Crystal & Space group & Method & Remark & Result \\
\hline
cubic PbS(111) on a trigonal CaCd2P2(0001) substrate & - & r2SCAN+rVV10 & - & work of separation per unit area 0.606 J m⁻²; shortest nearest-neighbour distance across the interface 2.71 Å; interface dipole -0.428 eV \\
β-Lu2Si2O7(010) covered by cubic HfC(100), coincidence cell 2 & - & r2SCAN+rVV10 with HSE06 band edges & this method failed a lab check: a barrier's change between two metals on one substrate & Schottky barrier Φ_n 2.78 eV; Schottky barrier Φ_p 3.94 eV \\
AlxGa1−xN (x = 0.1875)/AlxGa1−xN (x = 0.5625) heterostructure, (0001) orientation, at the in-plane lattice constant of Al0.1875Ga0.8125N & - & HSE06 + spin-orbit coupling & - & electron barrier from Al0.1875Ga0.8125N into Al0.5625Ga0.4375N 0.450 eV; computed bandgap of Al0.1875Ga0.8125N 3.60 eV; computed bandgap of Al0.5625Ga0.4375N 4.30 eV \\
Zr3Pd4Bi4 & No. 215 & r2SCAN & - & theoretical density 9.52 g/cm3; decomposition energy (negative if stable) 34 meV atom⁻¹; atomization energy per atom 4.44 eV atom⁻¹ \\
Tl(0001) on Ga2O3(100) (β-gallia structure) & - & r2SCAN+rVV10 & this method failed a lab check: a work of adhesion's change between two substrates & interface separation energy 0.540 J m⁻²; adhesion work (no more than twice the surface energy of the metal) 0.538 J m⁻²; contact angle (CA) 81.5 deg \\
hexagonal WN(10-10) on an AlB2-type YSi2(11-20) substrate, coincidence cell 3 & - & r2SCAN+rVV10 & - & work of separation per unit area 1.46 J m⁻²; shortest nearest-neighbour distance across the interface 1.80 Å; contact potential 1.35 eV \\
cubic ZrRh3(111) on a rhombohedral Sb(0001) substrate & - & r2SCAN+rVV10 & - & work of separation per unit area 2.44 J m⁻²; shortest nearest-neighbour distance across the interface 2.56 Å; contact potential 0.187 eV \\
fcc Ag(100) on a Pu2C3-type Y2C3(100) substrate & - & r2SCAN+rVV10 & - & work of separation per unit area 1.58 J m⁻²; shortest nearest-neighbour distance across the interface 2.45 Å; contact potential 1.45 eV \\